Computed values

Ag3PbP7 [P21/m] / HSE06@PBE / theoretical direct gap Eg,dir: 1.321 eV
CdZnTe2 [P3m1], +1.5% biaxial strain in the (0001) plane / bond-order (force field) (remark: without LO-TO splitting) / highest optical phonon frequency at Γ: 222 cm⁻¹
hexagonal sodium phosphide [P63/mmc] / r2SCAN / D_calc: 1.808 g cm⁻³ / mean nearest-neighbor separation: 2.870 angstrom / unit-cell edge length a: 4.918 angstrom / lattice parameter c: 8.764 angstrom / average of the 11 shortest interatomic distances from the P site: 3.049 angstrom; vs measured: density 1.74 g/cm³ (Na3As type, 298 K), a = 4.99, c = 8.815 Å (Na3As type)
CsO3Cl [R3m], +0.75% biaxial strain in the (11-20) plane / PBE (remark: without LO-TO splitting) / highest optical phonon frequency at Γ: 877 cm⁻¹